First-principles data

Zr4W (space group I4/m) (on the lattice of Ti4W) was studied in PET-OMat-S (machine-learned potential), where its minimum optical phonon frequency ω<sub>min</sub> at the Γ point (imaginary modes negative) equals 129.1 1/cm.
C5Sn3 (space group R3m) was studied in r²SCAN, where its minimum optical phonon frequency ω<sub>min</sub> at the Γ point (imaginary modes negative) equals 69.85 1/cm.
Ni<sub>5</sub>PTe<sub>2</sub> (space group I4/mmm) was studied in r2SCAN+rVV10, where its minimum optical phonon frequency ω<sub>min</sub> at the Γ point (imaginary modes negative) equals 72.61 1/cm.
Within optPBE-vdW, Cu<sub>4</sub>HfMg (space group F-43m) is found to have a minimum optical phonon frequency ω<sub>min</sub> at the Γ point (imaginary modes negative) of 91.57 1/cm.
Within HSE, GaCo<sub>2</sub>Ge<sub>2</sub> (space group P-3m1) is found to have a minimum optical phonon frequency ω<sub>min</sub> at the Γ point (imaginary modes negative) of 131.1 1/cm.
Within r²SCAN, Ni<sub>2</sub>Fe<sub>3</sub>MnGe<sub>2</sub> (space group Fmmm) is found to have a minimum optical phonon frequency ω<sub>min</sub> at the Γ point (imaginary modes negative) of 104.8 1/cm.
RbAlSe2 (space group I4/mcm) was studied in r²SCAN, where its minimum optical phonon frequency ω<sub>min</sub> at the Γ point (imaginary modes negative) equals 54.52 1/cm, its orientation-averaged phonon thermal conductivity at room temperature equals 2.725 W/mK, its lattice thermal conductivity perpendicular to the c axis at room temperature equals 1.117 W/mK, its κ<sub>L</sub> along the c axis at room temperature equals 5.942 W/mK and its average κ<sub>L</sub> at room temperature (isotopically pure) equals 2.763 W/mK.
Within LDA, B<sub>2</sub>AsN (space group P-4m2) (biaxial ε<sub>∥</sub> = +0.5%, (001) plane) is found to have a minimum optical phonon frequency ω<sub>min</sub> at the Γ point (imaginary modes negative) of 312.3 1/cm.
ordered In<sub>0.75</sub>Ga<sub>0.25</sub>Sb<sub>0.25</sub>As<sub>0.75</sub> (space group Amm2) was studied in SevenNet-0 (machine-learned potential), where its minimum optical phonon frequency ω<sub>min</sub> at the Γ point (imaginary modes negative) equals 46.67 1/cm.
Within r²SCAN, Si<sub>5</sub>C<sub>3</sub>Ge<sub>2</sub> (space group I-4m2) is found to have a minimum optical phonon frequency ω<sub>min</sub> at the Γ point (imaginary modes negative) of 87.17 1/cm.
CsCl<sub>3</sub> (space group R-3m) was studied in GGA-PBEsol, where its minimum optical phonon frequency ω<sub>min</sub> at the Γ point (imaginary modes negative) equals 62.61 1/cm, its average ε<sub>∞</sub> equals 3.411, its mean long-wavelength refractive index equals 1.847 and its optical birefringence (extraordinary minus ordinary) equals 0.642.
Within GGA-PBEsol, Cd<sub>2</sub>YAsO<sub>6</sub> (space group R3) is found to have a minimum optical phonon frequency ω<sub>min</sub> at the Γ point (imaginary modes negative) of 79.68 1/cm, an average ε<sub>∞</sub> of 4.800, a mean long-wavelength refractive index of 2.191 and an optical birefringence (extraordinary minus ordinary) of -0.059.